First-principles data

monoclinic hafnium zirconium tin sulfide (Hf2ZrSnS8) (space group P2/m) by rev-vdW-DF2 -> volume per atom 22.6 Å^3/atom
tetragonal scandium chromium germanide (ScCr2Ge2) (space group I4/mmm) by SOGGA -> volume per atom 15.5 Å^3/atom
trigonal intermetallic Mn3NbAg8 (space group P3m1), 10 GPa by GGA-PBEsol -> a 5.190 Å, unit-cell edge length c 8.309 Å, volumetric mass density 9.600 g/cm3, average nearest-neighbor distance 2.669 Å, Ag-site bond distance averaged over the first neighbor shell 2.771 Å
tetragonal ordered Ni3Sn0.25Si0.75 (space group P4/mmm) by BEEF-vdW -> density of states N(E) averaged over approximately E_F ± 0.4 eV 0.730 states/eV per atom
tetragonal SSe3Sn5Te (space group I4mm), +1% [001] uniaxial strain by SOGGA11 -> E(ε) − E(0) 1.203 meV/atom, uniaxial stress (tension positive) 1.665 GPa
MnCoZn2 (space group I4/mmm), at 3 GPa by r2SCAN+rVV10 -> volume per atom 12.3 Å^3/atom
tetragonal Br2Cl4SeTl2 (space group I4/mmm), ε_biax = +3% in the (001) plane by GGA-PBEsol (remark: doubtful: two programs disagree under PBEsol) -> hole eff. mass (directional harmonic avg.) 2.140 m₀
hexagonal intermetallic Ni2SnCuIn2 (space group P-6m2) by PET-OMat-S (machine-learned potential) -> formation enthalpy 0.35 eV per atom
tetragonal PtS, ε_biax = -0.75% in the (001) plane by GGA-PBEsol -> computed lowest direct band-gap energy E_dir 0.498 eV; vs experiment: unstrained PtS (tetragonal, B17, P42/mmc): optical gap = 0.8 eV (polycrystal)
CuGaSTe (space group Cc) by r2SCAN meta-GGA -> volume per atom 22.6 Å^3/atom
orthorhombic beryllium cadmium zinc selenide (BeCdZnSe3) (space group Imm2), ε = -3.6% along [010], all other strain components zero by r2SCAN meta-GGA -> E(ε) − E(0) 10.70 meV/atom, uniaxial stress (tension positive) -4.175 GPa
Ca2Nb2SnGe (space group Cmcm) by r2SCAN meta-GGA -> volume per atom 23.5 Å^3/atom
tetragonal sodium copper indium selenide (NaCuIn2Se4) (space group I-42m) by MACE-MPA-0 (machine-learned potential) -> volume per atom 28.2 Å^3/atom
tetragonal intermetallic MnPtCu2 (space group P4/mmm), 2.5 GPa by vdW-DF -> density of states N(E) averaged over approximately E_F ± 0.2 eV 0.344 states/eV per atom, average electron speed at the Fermi level 5.039 10⁵ m/s, spin polarization near the Fermi level -39.21 %, largest local spin magnetic moment μ_spin 3.957 μ_B
cubic intermetallic TiNiPb (space group F-43m), with the lattice vectors of TiPtPb by r2SCAN meta-GGA -> largest local spin magnetic moment μ_spin 0.000 μ_B, ν_H 0.225, polycrystalline longitudinal sound velocity 3.663 km/s, polycrystalline shear wave velocity 2.182 km/s, Debye temperature derived from elastic moduli 261.4 K
orthorhombic AlAsGa4P4 (space group Imm2) by PET-OMat-S (machine-learned potential) -> bulk modulus K 74 GPa
tetragonal silver silicide (Ag4Si3) (space group I4mm) by GGA-PBEsol -> density of states N(E) averaged over approximately E_F ± 0.2 eV 0.343 states/eV per atom
orthorhombic scandium rhodium iridium germanide (Sc3RhIr2Ge3) (space group Amm2), with the lattice vectors of Sc3RhCo2Ge3 by r2SCAN meta-GGA -> density of states N(E) averaged over approximately E_F ± 0.2 eV 0.294 states/eV per atom
InGa6P7 (space group I-4m2), +1% biaxial strain in the (110) plane by HSE06 hybrid DFT -> volume per atom 21.3 Å^3/atom
hexagonal sodium gold selenide (NaAuSe) (space group P63/mmc) by GGA-PBEsol -> Hill shear modulus 11.41 GPa, Hill Young's modulus E_H 31.36 GPa, single-crystal elastic constant C11 110.1 GPa, single-crystal elastic constant C12 93.18 GPa, single-crystal elastic constant C13 14.92 GPa, single-crystal elastic constant C33 30.72 GPa
AgZnNbO4 (space group I-4), -1.5% biaxial strain in the (001) plane by HSE06 hybrid DFT -> CBM effective mass 0.62 m₀
tetragonal nickel germanide (Ni2Ge) (space group P4/nmm), ε_biax = +2% in the (001) plane by LDA (VWN) -> density of states N(E) averaged over approximately E_F ± 0.2 eV 0.301 states/eV per atom
rhombohedral intermetallic Nb2PtCo3 (space group R-3m), +2% [1-100] uniaxial strain by rSCAN -> density of states N(E) averaged over approximately E_F ± 0.2 eV 1.443 states/eV per atom
orthorhombic strontium copper selenide (SrCuSe2) (space group Cmcm), ε_biax = -1.2% in the (001) plane by r2SCAN meta-GGA -> volume per atom 25.8 Å^3/atom
wurtzite CdS, initialized in the wurtzite phase by GGA-PBEsol -> energy relative to the P3m1 phase -1.75 meV/atom
Pt3SSe5 (space group P31m), +1.5% uniaxial strain along [11-20] by r2SCAN+D3(BJ) -> volume per atom 20.6 Å^3/atom
rhombohedral Al5AsGa2P6 (space group R3m) by r2SCAN meta-GGA -> hole eff. mass (directional harmonic avg.) 0.399 m₀
tetragonal As4BeMgSi2 (space group I-4), ε_biax = -2% in the (001) plane by MN15 -> computed lowest direct band-gap energy E_dir 3.005 eV, E(ε) − E(0) 6.175 meV/atom, average of the two in-plane principal stresses (tension taken as positive) -2.309 GPa
orthorhombic zirconium molybdenum germanide (ZrMoGe4) (space group F222) by SevenNet-l3i5 (machine-learned potential) -> volume per atom 16.9 Å^3/atom
C8H6Se2 (space group P21/c), on the lattice of C8H6S2 by TASK -> computed VBM–CBM gap 2.85 eV
wolframite InO4Ta, ε_biax = -1% in the (010) plane by GGA-PBEsol -> CBM effective mass 1.02 m₀
hexagonal intermetallic Ni5Cu (space group P-6m2), ε_biax = +1.5% in the (0001) plane by GGA-PBEsol -> strain along the (0001) plane normal -1.064 %